When Pb8SSe3Te4 (R-3m) is calculated with r2SCAN meta-GGA, the average volume per atom is 31.7 Å^3/atom.

We ran mBEEF on monoclinic ordered CdSiP0.5Sb0.5As (C2) and found that its average volume per atom is 24.6 Å^3/atom.

When trigonal Pb2ZnI6 (P-31m) is calculated with HSE06+D3, the average volume per atom is 41.1 Å^3/atom.

We ran GGA-PBEsol on hexagonal Zr3IrCuNiAl3 (P-6) and found that its average volume per atom is 16.3 Å^3/atom.

We ran GGA-PBEsol on monoclinic Li5YO4 (C2/m) and found that its average volume per atom is 11.1 Å^3/atom.

We ran GGA-PBEsol on trigonal RbRhS2 (P-3m1) and found that its average volume per atom is 20.8 Å^3/atom.

When LaSeO3Cl (P21/m) is calculated with GGA-PBEsol, the average volume per atom is 23.1 Å^3/atom.

When tetragonal Ti2Te (I4/mmm) is calculated with r2SCAN meta-GGA, the average volume per atom is 18.2 Å^3/atom.